First-principles data

Within rev-vdW-DF2, P adatom layer on the (0001) face of ruthenium (periodic surface cell of 1.02 square nanometres) is found to have a mean reaction energy per adsorbate for forming the adlayer from PH3(g) and H2(g), at 13.8 nm⁻² of -1.48 eV and a mean reaction energy per adsorbate for forming the adlayer from PH3(g) and H2(g), at 15.7 nm⁻² of -1.26 eV. t-phase Hf0.5Zr0.5O2 (space group P42/nmc) with 3.12 cation% Si (zero stress, one Zr16Hf15SiO64 special quasirandom structure (SQS)) was studied in DFT-LDA (remark: the same calculation in r2SCAN+rVV10 missed its lab check), where its relative energy (polar Pca2_1 phase = 0) equals -4.3 meV per formula unit. Within r2SCAN meta-GGA, a single Mg atom inserted into the a-Si:H network at 10 at.% H (q = 0, ensemble mean over amorphous models, lowest-energy site in each) (remark: a learned potential made the glass) is found to have a total magnetic moment of 0 μ_B. [Pd(H2O)4]^2+ + C3H4N2 <=> [Pd(C3H4N2)(H2O)3]^2+ + H2O (aqueous) (ligand, in any protonation state: imidazole) was studied in r²SCAN-D4/SMD//B3LYP-D4 with no outer waters (remark: the same calculation in ωB97M-V/SMD missed its lab check; the method's mean absolute error on like measurements is 8.8 log units), where its log10 of the association constant at 25 °C equals 13.9. The ligand transfer O* + TiF4 → O-TiF3* + F*, which hands F to a top Hf atom (originally bonded to 5 O) on bare amorphous HfO2 surface (in-plane supercell area: 1.19 nm2) was studied in HSE06-D3(BJ)//r²SCAN+rVV10 (remark: not checked against measurements; a ligand has nearly transferred in the adsorbed state; one patch of a glass that a learned potential made), where its binding energy of the reactant on the surface before reaction (negative if bound) equals -3.25 eV. F_O in rutile GeO2 was studied in HSE06 hybrid DFT (remark: a further charge may be stable; this method missed its lab check), where its highest thermodynamically stable charge state equals 1 e and its q_min (lowest stable charge state) equals 0.00 e. a free-standing (100) film of 6 cation layers cut from θ (C2/m) Al2O3 (indexed on a 11.8 × 2.9 × 5.6 Å cell, bare) was studied in HSE06 on r²SCAN+rVV10 geometries (remark: this method missed its lab check; the k-mesh can miss a band edge), where its ionization energy (IE) from the bulk VBM to the mean vacuum level of the two faces equals 7.81 eV. Within r2SCAN meta-GGA, O vacancy in amorphous In–Zn–O with a cation ratio In:Zn of 1:1 (site-averaged, Fermi level at the conduction band minimum (n-type limit), ½O2 reference) (remark: a learned potential made the glass; not checked against measurements; some of its traps are shallow in r2SCAN, and may ionise in a larger cell) is found to have an energy required to form the defect in charge state 0 of 3.36 eV. gaseous Co(CO)3 (name: tricarbonylcobalt) was studied in ωB97M-V//ωB97X-D3(BJ), where its energy change of the cation on relaxation from the neutral geometry equals -0.80 eV and its change in anion energy upon geometry optimization from the neutral structure equals -0.33 eV. Within ωB97X-D3(BJ), the transition state of the gas-phase reaction Ru(EtCp)2 + C6H5OH → Ru(OC6H5)(EtCp) + EtCpH (singlet path; second reactant: a molecular model of a phenolic hydroxyl; surface modeled: an oxidised carbon mask, or a resist; EtCpH: 1-ethylcyclopentadiene) is found to have a breaking Ru–C bond length of 2.32 angstrom, a Ru–C Mayer BO (bond being broken) of 1.09, a breaking H–O bond length of 1.28 angstrom, a H–O Mayer BO (bond being broken) of 0.34, a d(Ru–O) of the forming bond of 2.12 angstrom and a Mayer bond order of the forming Ru-O bond of 0.35. Mo(CH2CHCH2)Cp(CO) adsorbed on Mo(111) was studied in rev-vdW-DF2, where its q_ads (Bader) equals -1.91 e, its work function change upon adsorption at one adsorbate per 1.55 nm² equals -0.43 eV and its harmonic ν_max of the adsorbate equals 3170 cm⁻¹. Within RPBE on rescaled r²SCAN geometries, a free-standing (111) nanofilm (thickness 1.19 nm) of cubic Au (No. 225) (5 ML thick) (remark: not checked against measurements) is found to have an energy per atom relative to the bulk crystal at 0 K of 0.099 eV per atom and an energy relative to bulk, normalised to the nominal surface area (T = 0 K) of 0.52 J m-2. N on O's site in amorphous In-Ga-Zn oxide (In:Ga:Zn = 1:4:1) (charge 0, with N bonded to Ga at 1.90 Å, Ga at 1.92 Å, In at 2.27 Å) was studied in r2SCAN meta-GGA (remark: a learned potential made the glass), where its Bader charge of that N equals -1.16 e. Within LC-ωPBE-D3(BJ)/SMD//B3LYP-D4, the aqueous cleavage of the B-N bond of B(OH)2-NHB(NH2)2 (a cluster model of boron nitride) by HF (extra explicit waters: 3, etchant: 1 M, mechanism: associative) (remark: this method missed its lab check) is found to have an overall free-energy barrier ΔG‡ (25 °C, largest climb from the reactants or any earlier minimum) of 60.7 kJ mol⁻¹ and a log10 of the reaction rate per bond in 1/s from the Eyring equation at 25 °C with 1 M etchant of 2.2. Within ωB97M-V//r²SCAN+rVV10, AlMe2Cl adsorbed on a free monolayer of h-BN (non-dissociative adsorption, θ = 0.74 nm⁻²) (remark: not checked against measurements; counts from the monomer, though the vapour can be largely dimers) is found to have an adsorption energy (negative if bound) of -0.70 eV. Within DFT-LDA, wurtzite Ga0.75Sc0.25N with In on 2.08% of the cation sites (stress-free, one quasi-random Ga35Sc12InN48 cell) (remark: not checked against measurements) is found to have a longitudinal acoustic velocity along c (open circuit) of 7.23 km s⁻¹. Within HSE06 hybrid DFT, Rh_Zn in ZnO (total magnetic moment 1 μB for q = +2 and 2 μB for q = +1) (remark: such energies were too low in their lab check) is found to have a classical (Franck-Condon) emission energy for radiative electron capture at charge +2 of 0.73 eV and a vertical photoionisation energy for hole release from charge state +2 of 1.81 eV. Within r2SCAN meta-GGA, wurtzite ZnO with Be on 50% of the cation sites (stress-free, one quasi-random Zn24Be24O48 cell, lowest unconstrained path found for polarization reversal in 48 formula units) (remark: not checked against measurements) is found to have a ferroelectric switching barrier of 33.9 meV per formula unit. Within a collision-limit estimate on CCSD(T)//PBE0-D3(BJ), the gas-phase reaction In(mmp) → In + mmp (mmp: 1-methoxy-2-methyl-2-propoxo) (remark: not checked against measurements; spin-orbit coupling is treated only roughly) is found to have an upper limit of log10 k∞ (k∞ in s⁻¹) at 200 °C of -24.8, an upper limit of log10 k∞ (k∞ in s⁻¹) at 300 °C of -17.6 and an upper limit of log10 k∞ (k∞ in s⁻¹) at 400 °C of -12.5. the product complex (PC) for the ligand exchange ZrF4(g) + Al(CH3)3(g) → Zr(CH3)F3(g) + Al(CH3)2F(g) (multiplicity = 1) was studied in ωB97X-D3(BJ), where its distance between the Al and F atoms that become bonded in the reaction equals 1.83 angstrom and its Al-F Mayer bond order (bond formed by the reaction) equals 0.57. Within RPBE//rev-vdW-DF2, POF3 dissociation to PF3 + O on Ir(111) with 2.9 preadsorbed PF3 per nm² (periodic surface cell of 1.03 square nanometres) is found to have a reverse activation barrier from the separately adsorbed products of 0.84 eV and a change in transition-state energy from the clean surface, with both energies relative to the gas of 0.06 eV. An O atom (bonded to 1 In and 3 Zn; 2.99 Å from the defect) at interstitial H (charge -1; as H on metal; nearest metals Zn at 1.7 Å, Zn at 1.7 Å, Zn at 2.7 Å, In at 2.9 Å and Zn at 3.0 Å) in a-In–Ga–Zn–O with cation ratio In:Ga:Zn = 1:1:2 was studied in r2SCAN meta-GGA (remark: not checked against measurements; a learned potential made the glass; usually not the lowest form at this charge; without the cell's charged background, about 0.2 eV higher per unit of positive charge; with the core hole its sign may differ), where its initial-state O 1s core-level binding energy shift relative to the O average in the defect-free film equals -0.01 eV and its initial-state ΔBE(O 1s) vs. the same atom without the defect equals -0.07 eV. Within RPBE//r²SCAN+rVV10, the reaction Al(CO)* + 3 F* → Al vacancy + AlF3(CO)(g) at a top Al atom (originally bonded to 5 F) on α-AlF3 (11-20) surface (in-plane supercell area: 1.39 nm2) (remark: not checked against measurements) is found to have an energy change on desorption of the etch product of 2.12 eV. Within r2SCAN meta-GGA, a Zn atom (neighbours O at 1.90, 1.95 and 1.99 Å; nearest metal Zn at 2.67 Å; 1.75 Å from the defect) with the most spin in its sphere at an O vacancy (charge +1; the missing O was bonded to 4 Zn; nearest metals Zn at 1.7 Å, Zn at 1.7 Å, Zn at 2.2 Å, Zn at 3.2 Å and Zn at 3.3 Å) in amorphous Ga-Zn-O with Ga:Zn = 1:2 (remark: not checked against measurements; a learned potential made the glass; the structure isn't a minimum in HSE06; the isotropic part lacks core polarization; this form is never the stable one in HSE06) is found to have a Fermi contact term a_iso for ⁶⁷Zn of 289 MHz, a smallest-magnitude principal component of the zinc-67 hyperfine interaction of 274 MHz, a principal ⁶⁷Zn HFCC (middle in magnitude) of 278 MHz and a ⁶⁷Zn HFC tensor principal value of greatest magnitude of 313 MHz. Within HSE06-D3(BJ)//r²SCAN+rVV10, the reaction SiHCl3(g) → SiHCl2* + Cl* (dissociative adsorption; SiHCl2 goes to the Si atom and Cl to the Ga atom) at the two atoms of one dimer (bare Si and bare Ga) on otherwise H-covered Si(001) with a (2×1) reconstruction (2.36 nm² simulation cell) (remark: not checked against measurements) is found to have a pre-reaction adsorption energy, negative when bound of -0.58 eV. wurtzite AlN with Be on 4.17% of the cation sites and Si on 4.17% of the cation sites (stress-free, one quasi-random Al44Be2Si2N48 cell) was studied in r²SCAN+rVV10, where its longitudinal acoustic velocity along c (open circuit) equals 11.22 km s⁻¹. Within DFT (PBEsol), the band of the antisymmetric N-H stretch of hydrogen-bonded NH2 bonded to two Si (one mode per cell) at the reacting site after the step N-MoCl4* + NH3 → N-MoCl3(NH2)* + HCl (earlier: MoCl5 binds at N-H and loses Cl as HCl; one surface proton had also moved) on β-Si3N4(0001) (NH2: 6.0 nm⁻², NH: 6.0 nm⁻²) (slab model with a cell area of 1.5 nm²) (remark: not checked against measurements; the product may have lower forms) is found to have an infrared band strength per cell for out-of-plane polarisation of 0.1 km/mol. Within PBEsol on HSE06 geometries, the mean line of the regular Si atoms inside the Si in a stack of HfO2/SiO2 on Si(001) (remark: one small model of the interface; the frozen core made Si's shifts 12% too large in test molecules) is found to have a SD of the initial-state Si 2p CLS over atomic sites of 0.07 eV. O3 adsorbed on amorphous Si2N2O with 1.7 NH2, 3.4 OH and 3.4 NH per nm² (coverage 0.85 per nm², reacted: split into O2 (on Si) and NOH2 (with NH2 from the surface, unbound), 1 O-O bond opened) was studied in RPBE-D3//r²SCAN+rVV10 (remark: not checked against measurements; one small patch, and a learned potential made the glass; the surface is metastable, as it has a lower form; other products may be lower), where its adsorption energy of the reacted state relative to the gas-phase molecule (negative if exothermic) equals -1.41 eV. Within HSE06 hybrid DFT, Be_Ge in zinc-blende Ge0.5Si0.5 (remark: a further charge may be stable) is found to have a highest thermodynamically stable charge state of 0.00 e and a q_min (lowest stable charge state) of -2 e. Within HSE06 on r²SCAN geometries, an O atom (bonded to 3 Ga at 1.84 to 2.01 Å) in amorphous form of Ga2O3 (pristine, quenched model 2) (remark: such values missed their lab check; a learned potential made the glass; the sign means little, as η is near 1) is found to have a C_Q(¹⁷O) of 4.90 MHz. Within optB86b-vdW on r²SCAN geometries, vacancy-mediated silver diffusion in trigonal Nb2N (No. 162) (substitutional on the Nb site, paired with V_Nb) (remark: not checked against measurements; activation energies built on it missed their lab check) is found to have a migration energy in the (001) plane of 3.30 eV, an Em (3D), upper bound of 3.58 eV and an E_saddle,max (solute hops) − E_min (solute–vacancy pair) of 0.86 eV.